Q: What does r²SCAN give for rhombohedral NbTa2Ti2C5 (R3m)?
A: The average imaginary part of the interband relative permittivity (800–2500 nm) is 22.

Q: What does r²SCAN give for monoclinic SnRh4Sb3 (Pm)?
A: The average imaginary part of the interband relative permittivity (800–2500 nm) is 18.

Task: estimate the r²SCAN result for monoclinic CuHf4Ge4 (C2/m).
Answer: average imaginary part of the interband relative permittivity (800–2500 nm) 28

Q: What does r²SCAN give for tetragonal Ru2CaSrGe2 (P4mm)?
A: The average imaginary part of the interband relative permittivity (800–2500 nm) is 23.

Q: What does r²SCAN give for orthorhombic RuFe5Ti6 (Immm)?
A: The average imaginary part of the interband relative permittivity (800–2500 nm) is 18.

Task: estimate the r²SCAN result for tetragonal PtFe2V (P4/mmm).
Answer: average imaginary part of the interband relative permittivity (800–2500 nm) 27

Q: What does r²SCAN give for tetragonal Ni4Fe3 (I4/mmm)?
A: The average imaginary part of the interband relative permittivity (800–2500 nm) is 29.

Q: What does r²SCAN give for HfZrS (P3m1)?
A: The average imaginary part of the interband relative permittivity (800–2500 nm) is 28.